amorphous TiO2 with 4.1 OH per nm², carrying the product of O-H* + Ru(PhEt)(Et-chd) → O-Ru(PhEt)(Et-chd·H)*, reaction Ru(PhEt)(Et-chd·H)* + H2 → Ru(Et-chd·H)(H2)* + PhEt (with the co-reactant's H-H bond parted), 1.46 nm² cell
functional: rev-vdW-DF2//r²SCAN+rVV10
remark: not checked against measurements; a lower path may exist; from a constrained structure, not a true saddle; one patch of a glass that a learned potential made; the precursor's own reaction is doubtful
activation barrier from the adsorbed state: 0.58 eV
transition-state energy relative to the separated reactants: 0.48 eV

Si(100)-(2×1), with one H on each dimer atom, reaction Si-H* + EtOH → Si-OEt* + H2 (EtOH = ethanol), 1.18 nm² cell
functional: HSE06-D3(BJ)//r²SCAN+rVV10
remark: r2SCAN+rVV10 missed its lab check on barriers
activation barrier from the adsorbed state: 1.47 eV
transition-state energy relative to the separated reactants: 1.14 eV

hydrogen-passivated silicon (111) surface outside the reaction site, reaction Br* + H* → HBr(g) (recombinative desorption) at two neighbouring top atoms (Si-Br and Ge-H), 1.15 nm² cell
functional: rev-vdW-DF2//r²SCAN+rVV10
remark: r2SCAN+rVV10 missed its lab check on barriers; a state with two lone dangling bonds may have a lower, spin-polarized form; the saddle may be that of another motion
E<sub>a</sub>: 2.38 eV
barrier for the back reaction of the adsorbed products: 0.05 eV
overall activation energy, largest rise from any state to a later one, with desorption included: 2.94 eV

amorphous HfO2 with 6.7 OH per nm², reaction O-H* + benzaldehyde → O-(benzaldehyde·H)*, 1.19 nm² cell
functional: rev-vdW-DF2//r²SCAN+rVV10
remark: r2SCAN+rVV10 missed its lab check on barriers; one patch of a glass that a learned potential made
activation barrier from the adsorbed state: 0.98 eV
transition-state energy relative to the separated reactants: -0.17 eV

amorphous SiO2 with 4.1 F per nm², etch step (*O)SiF3 + H2O(g) → *OH + SiF3(OH)(g) (H2O breaking the last Si-O back bond; once the site has reacted with 1 HF), at the Si that starts bonded to F at 1.56, F at 1.57, F at 1.57 and O at 1.61 Å, whose 1.61 Å bond breaks, 1.45 nm² cell
functional: RPBE//r²SCAN+rVV10
remark: r2SCAN+rVV10 missed its lab check on barriers; one patch of a glass that a learned potential made; one site of one small amorphous model; the surface is metastable, as it has a lower form
activation energy from the adsorbed state: 1.02 eV
transition-state energy relative to the separated reactants: 1.07 eV
transition-state energy relative to the adsorbed products: 1.36 eV
overall activation energy (maximum energy rise from any state to any later state, desorption included): 1.07 eV

hydrogenated amorphous silicon, with 10% H (modelled as H12Si108), reaction Si-Si + H2 → Si-H + H-Si of one molecule with one Si-Si bond, mean over 3 typical bonds
functional: r²SCAN+rVV10
remark: barely checked against measurements; a learned potential made the glass; probably about 0.2 eV too low, to judge by coupled cluster on molecules
energy barrier relative to the most stable pre-reaction complex at the bond: 1.86 eV

bare Cu(111) surface, reaction Ru(chd)(CO)3 → Ru(chd)(CO)2* + CO* (Ru(chd)(CO)3 = tricarbonyl(1,3-cyclohexadiene)ruthenium), 0.88 nm² cell
functional: rev-vdW-DF2//r²SCAN+rVV10
remark: r2SCAN+rVV10 missed its lab check on barriers; a lower, reacted state exists
activation barrier from the adsorbed state: 0.17 eV

amorphous Al<sub>2</sub>O<sub>3</sub> substrate (OH density 7.2/nm²) after the Ru(EtCp)2 precursor chemisorbs on O-H* and loses one ligand as EtCpH to leave O-Ru(EtCp)*, reaction Ru(EtCp)* + H2 → RuH(EtCp)* + H* (with that H on an atom that held the fragment), 1.11 nm² cell
functional: rev-vdW-DF2//r²SCAN+rVV10
remark: not checked against measurements; one patch of a glass that a learned potential made; the adsorbed molecule has a nearly broken bond; the slab has a lower form
activation barrier from the adsorbed state: 0.76 eV